First-principles data

When orthorhombic At3 O4 P1 (Pbcn) is calculated with r2SCAN+rVV10, the theoretical bandgap is 1.59 eV.

We ran r²SCAN on triclinic O5 Y4 (P-1) and found that its theoretical bandgap is 0.56 eV.